Calculated properties

We ran rMS-RPBEl on RuCu4Al2 (space group I4mm) and found that its D(E) averaged from about 0.4 eV below to about 0.4 eV above EF is 0.663 states/eV per atom.

When a neutral Nb-on-W antisite defect (next to 4 Nb and 4 W) in NbW3 (space group #225) (32-atom cell, W-rich growth conditions) is calculated with PET-OMat-S (machine-learned potential), the ΔEf is 0.21 eV.

We ran hybrid DFT (HSE06) on CdHg3Zn2S6 (space group #156) and found that its unit-cell parameter a is 4.058 Å and its c is 20.04 Å.

We ran DFT-PBEsol on FeCo3Pd3(100) (space group #44) (5.3 Å thin film) and found that its E_vac − EF is 4.49 eV.

We ran r2SCAN+D3(BJ)-ATM on a neutral S vacancy (site 6 of 6) in HfSnS3Te (space group #8) (24-site supercell) and found that its D(E) averaged from about 0.4 eV below to about 0.4 eV above EF is 0.292 states/eV per atom.

When Co at the Cu position (next to 8 In and 2 Ni) in NiAgCu2In8 (space group #21) (1/6 substitution) is calculated with DFT-PBEsol, the substitution energy is 0.08 eV.

When PtInF6 (space group #12) is calculated with PET-MAD-S 1.6 (machine-learned potential) (remark: doubtful: it includes the strain energy of another functional's geometry), the formation energy is -1.95 eV/atom.

When RbKPtTe2 (space group #44) is calculated with DFT (r2SCAN), the cell volume per atom is 34.1 Å3/atom.

We ran r2SCAN+D3(BJ)-ATM on a neutral Rb vacancy in Rb2HfClBr5 (space group #107) (36-atom host supercell, chemical potentials taken from the elemental phases) (remark: doubtful: the cell's symmetry or starting geometry may have kept it from a lower structure) and found that its ΔEf is 5.38 eV.

When the (100) surface of CsRbBi2S4 (space group C2) (7.8 Å film) is calculated with DFT (LDA), the conduction band minimum below the vacuum level is 2.55 eV.

When Pb substituting for Sn in Zn2SnGeAs4 (space group I-4) (1 in 5) is calculated with DFT-PBEsol, the calculated energy of the lowest unoccupied state relative to the highest occupied state is 0.000 eV.

We ran DFT (r2SCAN) on PdNi2B(001) (space group #63) (10.0 Å thin film) and found that its mean distance to the closest neighbouring atom is 2.078 Å, its extent of the slab's atomic coordinates along the surface normal is 8.914 Å and its shortest interatomic contact is 1.993 Å.

We ran hybrid DFT (HSE06) on Tl2MnCl2Br4(101) (space group #139) (22.8 Å thin film) and found that its VBM depth below vacuum is 7.24 eV.

We ran DFT-PBEsol on ordered NaSe0.25S0.75 (space group #156) (remark: doubtful) and found that its total (electronic + ionic) dielectric constant is 8.3.

We ran DFT-PBEsol on the (101) surface of RhPtCu4 (space group P4/mmm) (10.5 Å film) and found that its calculated electronic band gap is 0.00 eV.

We ran SevenNet-l3i5 (machine-learned potential) on HgAlBSnO6 (space group #146) and found that its frequency of the highest optical mode at Γ in the computed cell is 1081 cm⁻¹.

When a neutral Ge-on-Au antisite defect (site 3 of 3) in Ba2Au4AlGe3 (space group #115) (30-site supercell) is calculated with DFT (r2SCAN), the mean outward NN displacement Δr around the defect is 0.025 Å and the largest host-atom relaxation distance is 0.148 Å.

When Y2Ag2Te3Se (space group #164) is calculated with hybrid DFT (HSE06), the calculated electronic band gap is 1.27 eV.

We ran DFT-PBEsol on a neutral S-on-Bi antisite in MnBiS2Cl (space group Pnma) (40-atom cell) (remark: not the ground state) and found that its net spin magnetic moment per cell is 37 Bohr magnetons and its largest on-site spin moment is 4.346 Bohr magnetons.

We ran DFT (r2SCAN) on Ga substituting for Pb in Ca5Pb3 (space group P63/mcm) (1 in 12) and found that its substitution energy is 0.76 eV.

When ordered Mg0.5Hg0.5Te(11-20) (space group #156) (6.9 Å thin film) is calculated with DFT-PBEsol, the specific surface energy is 0.26 J/m².

When Ir2Cu3Al5 (space group #12) is calculated with MACE-MPA-0 (machine-learned potential), the formation energy is -0.47 eV/atom.

We ran hybrid DFT (HSE06) on the (001) surface of Sr4Ag (space group I4/m) (4.0 Å film) (remark: doubtful) and found that its calculated electronic band gap is 0.32 eV.

When a neutral Pd-on-Co antisite defect in CoPdNiSi6 (space group #156) (36-site supercell) is calculated with DFT-PBEsol, the D(E) averaged from about 0.4 eV below to about 0.4 eV above EF is 0.241 states/eV per atom.

We ran PET-OMat-S (machine-learned potential) on YFeCrSi2 (space group I-4m2) and found that its formation energy is -0.56 eV/atom.

When Ta at the Zr position (next to 4 Al, 4 Pd and 4 Zr) in Zr3Pd2Al (space group #123) (1/12 substitution) is calculated with DFT (r2SCAN), the D(E) averaged from about 0.4 eV below to about 0.4 eV above EF is 0.847 states/eV per atom.

We ran DFT-PBEsol on MgHf2Ir3(101) (space group #123) (9.0 Å thin film) and found that its D(E) averaged from about 0.2 eV below to about 0.2 eV above EF is 0.517 states/eV per atom.

When a neutral Se interstitial in Hf4TiS4Se6 (space group P3m1) (45-atom cell) is calculated with r2SCAN+D3(BJ), the largest host-atom relaxation distance is 1.110 Å.

We ran hybrid DFT (HSE06) on In3Ga3AlAs7 (space group #1) and found that its calculated width of the largest electronic gap close to EF is 0.897 eV and its calculated energy of the lowest unoccupied state relative to the highest occupied state is 0.897 eV.

We ran DFT-PBEsol on Ti2PdN (space group #166) and found that its D(E) averaged from about 0.2 eV below to about 0.2 eV above EF is 0.594 states/eV per atom, its average band velocity magnitude at EF is 3.121 10⁵ m/s, its Hill shear modulus is 86.62 GPa, its polycrystalline Young's modulus (Hill) is 227.6 GPa, its second-order elastic constant C11 is 359.8 GPa and its second-order elastic constant C12 is 121.7 GPa.

We ran DFT-PBEsol on ordered MgIn0.8Al0.2 (space group #123) (remark: without LO-TO splitting) and found that its highest optical phonon frequency at Γ is 246 cm⁻¹.

When Sr8TeSe3H8 (space group #12) is calculated with hybrid DFT (HSE06), the ΔH_mix relative to Sr2TeH2 (I4/mmm) and Sr2SeH2 (I4/mmm) is 6.466 meV/atom.